DFT results

| crystal | symmetry | case | method | magnetic moment [μB/atom] |
|---|---|---|---|---|
| LaEuPo2 | P4/mmm | +2.25% shear strain between [001] and [100] | TM | 1.76 |